DFT results

## L12 YAl3 [Pm-3m]
PBEsol results
softest optical mode frequency at q = 0 (negative if unstable): 182.7 1/cm

## LaO6Sr2Ta [#12], ε_biax = -3% in the (001) plane
r²SCAN results
conduction-band effective mass: 0.75 mₑ

## Sb2Sc3Te [#194], uniaxial strain ε = +2% along [1-100]
r²SCAN-L results
mean density of states in a window of roughly ±0.4 eV centred on EF: 0.464 states/eV per atom

## WSnO4 [Pnna], +3.6% shear strain between [010] and [001]
MS2 results
remark: doubtful
hole effective mass mh* harmonically averaged over directions: 2.224 mₑ